Calculated properties

## Sn2Ga2SrBa2 (space group Immm, No. 71)
DFT (r2SCAN) results
CIE L*: 74
a* value: -5
CIELAB yellow-blue coordinate b*: -1
CIELAB chroma: 5